DFT results

We ran r2SCAN+rVV10 on the (111) surface of Cd2Sn2SbAs3 [C2] and found that its specific surface energy is 0.61 J/m2.

We ran r2SCAN+rVV10 on the (311) L21 Ru2FeSn surface and found that its specific surface energy is 2.70 J/m2.

When the (100) Y2Ge surface [No. 62] is calculated with r²SCAN, the specific surface energy is 1.03 J/m2.

When the (100) surface of CdTe (cadmium telluride) is calculated with r2SCAN+rVV10 (remark: may be polar), the specific surface energy is 1.30 J/m2.

We ran r²SCAN on the (0001) surface of Sc3IrO6 [R-3] and found that its specific surface energy is 1.43 J/m2.

When the (010) Ag8Hg3Sn4WSe16 surface [No. 1] is calculated with r2SCAN+rVV10 (remark: perhaps lowered by a distortion), the specific surface energy is 0.32 J/m2.

We ran r²SCAN on the (101) surface of HfNbGe [Pnma] and found that its specific surface energy is 2.18 J/m2.

When the (10-10) CoCuSb2 surface [No. 164] is calculated with r²SCAN, the specific surface energy is 0.85 J/m2.

When the (110) RhIr4 surface [No. 87] is calculated with r²SCAN, the specific surface energy is 3.07 J/m2.

We ran r²SCAN on the (100) surface of Cs2(NO2)(NO3) [No. 46] and found that its specific surface energy is 0.21 J/m2.

We ran r2SCAN+rVV10 on the (100) surface of Cd5SeS4 [Cmc21] and found that its specific surface energy is 0.50 J/m2.

We ran r²SCAN on the (210) V6CrSi surface [No. 200] and found that its specific surface energy is 2.64 J/m2.